Computed values

Crystal	Space group	Case	Method	Remark	Result
TiMoC2	R-3m	neutral Mo-on-Ti antisite, 28-atom cell	DFT-PBE	-	density of states within about 0.4 eV of the Fermi energy 0.379 states/eV per atom
Al3Sn	#139	neutral vacant Al site (site 1 of 2), 32-atom cell, Al-rich	LAK	doubtful: it includes the strain energy of another functional's geometry	formation energy E_f -0.4 eV